Computed values

PBE predicts that chalcopyrite zinc tin diphosphide has a V/N of 23.2 Å³/atom.
PET-OMat-S (machine-learned potential) predicts that Hg5S4Se (space group I-4m2) (remark: without LO-TO splitting) has an ω_max(Γ) of 247 cm-1.
r2SCAN gives Cu4AuAgSn4 (space group Pm) a density of states N(E) averaged over approximately E_F ± 0.2 eV of 0.331 states/eV per atom.
PBEsol predicts that NbW3Si8 (space group Cmmm) has a V/N of 13.6 Å³/atom.
PBEsol gives HfSnO4 (space group Pmc21) (remark: doubtful) a b-axis length of 9.511 Å and a c lattice constant of 5.999 Å.
PBE predicts that ZrTiSi2 (space group P21/m) (+1% biaxial strain in the (100) plane) has a density of states N(E) averaged over approximately E_F ± 0.2 eV of 0.306 states/eV per atom, a strain energy of 2.846 meV atom⁻¹ and an average in-plane stress (tensile positive) of 2.865 GPa.
r2SCAN predicts that CaSrHf2O6 (space group Pmm2) has a V/N of 13.9 Å³/atom.
PBEsol predicts that Ga5AlN6 (space group P3m1) (biaxially strained by -1.5% in the (0001) plane) has a V/N of 11.0 Å³/atom.
HSEsol gives W3MoSe8 (space group Pmm2) (+1.5% (010) biaxial strain, out-of-plane dimension fixed) a calculated bandgap energy of 1.28 eV.
PET-MAD-S 1.6 (machine-learned potential) predicts that Nb2V2CN3 (space group Imm2) has a V/N of 9.9 Å³/atom.
BLYP predicts that epsilon-Cu3Sn (space group Pmmn) (-3% uniaxial strain along [001]) has a density of states N(E) averaged over approximately E_F ± 0.2 eV of 0.277 states/eV per atom, a strain energy of 2.550 meV atom⁻¹ and a uniaxial normal stress (compression negative) of -1.617 GPa.
PBEsol predicts that SnSi3O8 (space group P1) (remark: doubtful) has a reciprocal of the direction-averaged inverse hole effective mass of 3.348 m₀.
MACE-MPA-0 (machine-learned potential) predicts that Sc2Ga2AlN5 (space group R3m) (remark: without LO-TO splitting) has an ω_max(Γ) of 642 cm-1.
PBEsol predicts that SnPN3 (space group Amm2) has a ρ of 4.626 g cm⁻³, an average distance from each atom to its closest neighbor of 1.724 Å, a lattice constant a of 3.002 Å, a b-axis length of 5.478 Å, a c lattice constant of 8.370 Å and a Sn-site bond length averaged over the 5 nearest neighbours of 2.072 Å.
PET-OMAD-S (machine-learned potential) gives PbTi2SiO8 (space group P3m1) a V/N of 24.3 Å³/atom.
MEAM (force field) gives NiPd (space group P-3m1) (-0.75% uniaxial strain along [1-100]) a strain energy of 0.474 meV atom⁻¹ and a uniaxial normal stress (compression negative) of -1.548 GPa.